- ZrTaCoSi₂ [I4̄m2]: PET-OMat-S (machine-learned potential) E_f -0.48 eV/atom
- AuIn₂ [P31m], platinum-on-gold substitution (site 1 of 2), on 1 of 9 sublattice sites: HSE12s DOS near EF (about ±0.4 eV) 0.351 states/eV per atom
- Co₂PtNiAl₂ [P4mm], (1 1 0) surface plane, t_film = 7.9 Å: DFT-r2SCAN average nearest-neighbour interatomic distance 2.438 Å, film thickness (nucleus to nucleus) 6.248 Å, smallest interatomic separation 2.347 Å
- La₂Ta₂O₅Se₂ [I4/mmm], (1 0 1) surface plane, t_film = 12.0 Å: SOGGA (remark: doubtful: it includes the strain energy of another functional's geometry) surface energy per unit area 0.95 J m-2
- CrB-type ScGa, (1 0 0) surface plane, t_film = 7.9 Å: HISS work function 3.59 eV
- MgY₂Sc [P4mm]: DFT-r2SCAN DOS near EF (about ±0.2 eV) 1.365 states/eV per atom, mean Fermi speed 2.043 10⁵ m/s
- BaCu₂Ga₅ [Immm], (0 1 0) surface plane, t_film = 10.6 Å: DFT-r2SCAN work function 3.98 eV
- Ga₃FeN₄ [P4̄3m]: DFT-r2SCAN (remark: not the ground state) atomic volume 11.5 Å³/atom